Computed values

Task: estimate the rev-vdW-DF2 result for V<sub>2</sub>SSe<sub>3</sub> [Pmn2<sub>1</sub>, orthorhombic] (+3% equibiaxial strain in (001), other strain components zero).
Answer: net magnetization 0.23 μB/atom

Q: What does MACE-MPA-0 (machine-learned potential) give for MgVBr<sub>6</sub> [R-3, rhombohedral] (under biaxial strain of +3% in the (0001) plane)?
A: The atomic volume is 28.6 A^3/atom.

Task: estimate the SevenNet-0 (machine-learned potential) result for Sn5S2SeTe2 [R-3m].
Answer: E<sub>f</sub> -0.37 eV per atom

Task: estimate the rev-vdW-DF2 result for TiNb<sub>2</sub>S<sub>2</sub>Se<sub>4</sub> [P3m1, trigonal].
Answer: mean density of states in a window of roughly ±0.2 eV centred on E<sub>F</sub> 0.834 states/eV per atom

Task: estimate the LDA result for Co<sub>3</sub>Pt<sub>5</sub> [P4/mmm, tetragonal].
Answer: theoretical band gap 0.00 eV

Q: What does DD-RSH-CAM give for CsK<sub>2</sub>InBr<sub>4</sub> [I4/mmm, tetragonal]?
A: The theoretical min. direct gap is 4.605 eV.

Q: What does rMS-RPBEl give for SiZr<sub>2</sub>N [Immm, orthorhombic]?
A: The theoretical band gap is 0.00 eV.

Task: estimate the PBEsol result for triiron silicide (Fe<sub>3</sub>Si) [Fm-3m, cubic].
Answer: elastic tensor component C<sub>12</sub> 186.8 GPa, elastic tensor component C<sub>44</sub> 161.2 GPa, maximum local spin moment 2.451 μB and Poisson's ratio from the Hill-averaged bulk and shear moduli 0.292
In the lab, it shows a C12 of 156 GPa (single crystal, 293 K, ultrasonic), a C44 of 135 GPa (single crystal, 293 K, ultrasonic) and an ordered moment of 2.3 μB (DO3, for Fe, B site, neutron diffraction).